According to r²SCAN+rVV10 with HSE06 band edges, antisite Ba on the Y sublattice (Ba_Y) in GaYBa2Te5 in Cmc21, no. 36 (at the defect's most favorable μ limit) (remark: further charges may be stable) has a formation energy with Fermi level in mid gap of 1.07 eV. According to r²SCAN with HSE06 band edges, a Sc vacancy defect (Vac_Sc) in ScBa2SbO6 in Fm-3m, no. 225 (at the defect's most favorable μ limit) (remark: further charges may be stable) has a formation energy with Fermi level in mid gap of 0.15 eV. According to r²SCAN+rVV10 with HSE06 band edges, a Sb vacancy defect (Vac_Sb) in BiSb3Te6 in R-3m, no. 166 (at the defect's most favorable μ limit) has a formation energy with Fermi level in mid gap of 0.16 eV. According to r²SCAN with HSE06 band edges, H in an interstitial position (H_i) in In2CuPS2 in I-4m2, no. 119 (at the defect's most favorable μ limit) has a formation energy with Fermi level in mid gap of 1.23 eV.